{"formula": "amorphous ternary oxide containing indium and gallium in a mole ratio of 2 to 1", "case": "O atom (bonded to 3 In and 1 Ga at 2.04 to 2.26 Å), undefected host, quenched structure no. 2", "xc": "r²SCAN with semicore states", "remark": "such values missed their lab check; a learned potential made the glass", "¹⁷O quadrupole coupling constant (C_Q) [MHz]": -1.64}
{"formula": "(101̄0)-oriented AlN whose outermost Al atoms each carry one OH and whose outermost N atoms each carry one H", "case": "C atom (in C3H9Si; bonded to 3 H and Si; one of 3 alike) of the adsorbed product of the step O-H* + SiMe3(NMe2) → O-SiMe3* + HNMe2, adsorption density 1.08 nm⁻²", "xc": "r²SCAN on r²SCAN+rVV10 geometries", "remark": "the surface is metastable, as it has a lower form; the product may have lower forms", "net Bader charge of the carbon atom in the ground state [e]": -0.75, "atoms-in-molecules (AIM) charge on C with the core vacancy present and its charge counted [e]": -1.41, "extra electrons in the adsorbate's Bader volumes with the core hole relative to the ground state (overestimate of charge transfer)": 0.08, "max–min spread in initial-state C 1s chemical shifts among like atoms [eV]": 0.28}
{"formula": "gas-phase dissociative ionization e⁻ + SnMe3(NHMe) → SnMe3⁺ + NHMe + 2 e⁻", "xc": "r²SCAN-D4//ωB97X-D3(BJ)", "remark": "not checked against measurements", "0 K thermochemical limit for the reaction [eV]": 9.09}
{"formula": "P at the Σ17 (410)[001] symmetric tilt grain boundary in fcc Cu", "case": "substituting for Cu 2.2 Å from the boundary plane, one solute atom per 0.79 nm²", "xc": "r2SCAN meta-GGA", "remark": "this method missed its lab check", "segregation energy relative to a substitutional site in bulk Cu (negative = favorable segregation) [eV]": -0.32}
{"formula": "the reaction H2* + Cl* → HCl* + H* on Al-terminated θ-CuAl2(001) precovered with 9.6 Cl per nm²", "case": "1.46 nm² cell", "xc": "harmonic transition-state theory on RPBE//rev-vdW-DF2", "remark": "the surface itself rearranges; the layer has a lower arrangement that the search missed; the barrier may be too high, as the path starts above the reactants' lowest state; may include a further rebuilding of the surface", "log10 k_b (s⁻¹ per site, unit coverages) at 300 °C": 1.0}
{"formula": "H at the Σ3(112)[11̄0] symmetric tilt GB in fcc Rh", "case": "interstitial, 1.41 solute atoms/nm²", "xc": "r2SCAN meta-GGA", "nearest-neighbour H–Rh spacing (minimum) [Å]": 1.82, "Bader charge on the hydrogen solute [e]": -0.12, "additional expansion perpendicular to the boundary plane vs. the clean boundary [Å]": 0.03}
{"formula": "reaction Ni(CO)3* → Ni(CO)2* + CO* on Al/Ni-terminated NiAl(110) precovered with 5.3 Al(CH3) per nm²", "case": "0.94 nm² of surface per periodic cell", "xc": "rev-vdW-DF2", "remark": "this method puts whole depositions too far uphill", "reaction energy relative to isolated adsorbed species, without coadsorbate interactions [eV]": -0.77}
{"formula": "clean W(110) surface", "case": "C atom (bonded to 3 H and Si; one of 3 alike) of intact adsorbed SiMe3Cl, adsorption density 0.88 nm⁻²", "xc": "RPBE ΔSCF on r²SCAN+rVV10 geometries", "remark": "not checked against measurements; at best metastable, as a reacted form is lower", "chemical shift of the carbon 1s binding energy relative to C with 3 H and one Si as neighbours in chlorotrimethylsilane vapour, with the surface's pre-adsorption work function added [eV]": -1.01}
{"formula": "bare Ru(0001)", "case": "full inhibitor layer of acetic acid (bound by AcOH → C2H3O2* + ½ H2), 1.57 nm² cell, 7.6 molecules per nm²", "xc": "optB88-vdW//r²SCAN+rVV10", "remark": "r2SCAN+rVV10 missed its lab check on layers' densities and losses", "total reaction energy of the layer divided by its number of molecules [eV]": -1.53, "reaction energy for re-adsorption of the most weakly bound molecule [eV]": -1.20}
{"formula": "bare anatase TiO2(101)", "case": "surface Ti atom (bonded to 7 O; 1.4 Å below the adsorbate-free surface's top heavy atom) beside reacted F2 (split into 2 × F (on Ti)), coverage 0.86 per nm²", "xc": "r²SCAN ΔSCF on r²SCAN+rVV10 geometries", "remark": "its lab check passed, but had no case like this; other products may be lower; less sure for a transition metal in a compound", "E_B(Ti 2p3/2) − E_B(substrate Ti 2p3/2) [eV]": 0.13, "Ti 2p3/2 initial-state shift vs. the substrate line [eV]": 0.03, "final-state (screening) contribution to the Ti 2p3/2 binding energy shift from the substrate line [eV]": 0.10}
{"formula": "amorphous InGaZnO_x (In/Ga/Zn molar ratio 10/1/1)", "case": "O atom (bonded to 3 In; 3.86 Å from the defect) at an O vacancy holding one H (charge +1; as H on metal; the missing O was bonded to 3 In and 1 Zn; nearest metals In at 2.1 Å, In at 2.2 Å, Zn at 2.4 Å, In at 2.8 Å and In at 3.4 Å)", "xc": "r2SCAN meta-GGA", "remark": "not checked against measurements; a learned potential made the glass; without the cell's charged background, about 0.2 eV higher per unit of positive charge; with the core hole its sign may differ", "O 1s XPS binding energy shift (initial-state approximation) referenced to the mean of all O sites in the defect-free film [eV]": -0.59, "initial-state ΔBE(O 1s) vs. the same atom without the defect [eV]": 0.09}
{"formula": "monoclinic Al₇GaN₈", "sg": "No. 8", "case": "point defect Na_Ga, ordered alloy, under the most favorable growth conditions for the defect, Δμ_Na = -0.15 eV and Δμ_Ga = -0.27 eV relative to the elemental phases", "xc": "r²SCAN with HSE06 band edges + a polaron self-interaction correction", "remark": "not checked against measurements", "formation energy at the VBM for charge state -1 [eV]": 6.82}
{"formula": "Co interstitial in a-CaMgSi₂O₆", "case": "in charge state -1, E_F = (E_VBM + E_CBM)/2, averaged over the most favourable site per cell", "xc": "DD-PBE0 on r²SCAN geometries", "remark": "not checked against measurements; a learned potential made the glass", "formation energy with μ_Co set to the energy of an isolated Co atom [eV]": 1.36}
{"formula": "amorphous SiO₂ dried to 1.4 free OH per nm², with strained Si atoms exposed", "case": "reaction Ru(tmm)(CO)3 → Ru(tmm)(CO)2* + CO (Ru(tmm)(CO)3 = tricarbonyl(trimethylenemethane)ruthenium) at a full inhibitor layer of aniline (bound by aniline → C6H6N* + H*; 1.4 per nm²), less one molecule per cell,, 1.45 nm² surface unit cell, gas-phase pressure of 10 Pa", "xc": "transition-state theory on rev-vdW-DF2//r²SCAN+rVV10", "remark": "not checked against measurements; an unconfirmed saddle; one patch of a glass that a learned potential made; the slab has a lower form; with estimated vibrations", "log₁₀ of the net reaction rate per surface site (s⁻¹) at 150 °C, side reactions ignored": -15.8, "log₁₀ of the net reaction rate per surface site (s⁻¹) at 250 °C, side reactions ignored": -13.0, "log₁₀ of the net reaction rate per surface site (s⁻¹) at 350 °C, side reactions ignored": -11.1}
{"formula": "gaseous MoBr3", "case": "name: molybdenum tribromide", "xc": "PBE0-D3(BJ)//ωB97X-D3(BJ)", "remark": "not checked against measurements", "IP_vert [eV]": 8.78, "IP_ad [eV]": 8.64, "vertical EA [eV]": 2.04, "adiabatic electron affinity [eV]": 2.63, "E(neutral) − E(anion) at the anion's equilibrium geometry [eV]": 3.16}
{"formula": "amorphous In-Ga-Zn oxide (In:Ga:Zn = 5:1:3)", "case": "O atom (bonded to 4 In; 2.81 Å from the defect) at interstitial H (charge -1; as H on metal; nearest metals In at 1.8 Å, Ga at 2.0 Å, Ga at 2.6 Å, Zn at 2.8 Å and In at 3.4 Å)", "xc": "r2SCAN meta-GGA", "remark": "not checked against measurements; a learned potential made the glass; usually not the lowest form at this charge; without the cell's charged background, about 0.2 eV higher per unit of positive charge; with the core hole its sign may differ", "O 1s XPS binding energy shift (initial-state approximation) referenced to the mean of all O sites in the defect-free film [eV]": 0.07, "initial-state ΔBE(O 1s) vs. the same atom without the defect [eV]": -0.17}